Computed values

DFT-HSE06 run on Ge3O4 (Pbam) finished: computed smallest direct gap = 2.445 eV
DFT-PBEsol run on Ba2ZnAl2 (Immm), (010) surface, 10.3 Å film finished: surface energy γ = 0.74 J m⁻²